According to PBEsol, YSi2TaO8 (space group I-4m2, tetragonal) has a harmonic mean of the directional hole effective masses of 2.417 mₑ, a polycrystalline shear modulus in the Voigt-Reuss-Hill approximation of 98.83 GPa, a Hill Young's modulus E_H of 257.3 GPa, a single-crystal elastic constant C11 of 407.8 GPa and a single-crystal elastic constant C12 of 61.25 GPa. At the PET-MAD-S 1.6 (machine-learned potential) level, a sheet of PbSeO3 (+0.75% biaxial strain in its plane) shows a total energy per atom referenced to zero strain of 0.346 meV per atom and an average in-plane stress σ_2D (+ tensile, − compressive) of 0.184 N/m. At the PBEsol level, Sc2PCl (space group Fmmm) shows a DOS near E_F (about ±0.2 eV) of 0.662 states/eV per atom. At the PBEsol level, HfGe2SiO8 (space group Pmmm) (on the lattice of HfSn2SiO8) shows an effective mass of electrons of 0.19 mₑ.